Li2(UO2)3(P2O7)2 [P-1] by r²SCAN shifted to the HSE06 gap -> refractive index at 589 nm (at 20° from c) 1.67, refractive index at 589 nm (at 15° from b) 1.74, refractive index at 589 nm (at 46° from a) 1.76
cobalt boride Co3B [Cmcm] by DFT-r2SCAN -> plasma frequency 5.15 eV, rms Fermi velocity 3.39 ×10⁵ m/s, resistivity times mean free path 8.06 ×10⁻¹⁶ Ω m², lowest plasma frequency 4.47 eV, highest plasma frequency 5.86 eV, resistivity times mean free path along best axis 5.21 ×10⁻¹⁶ Ω m²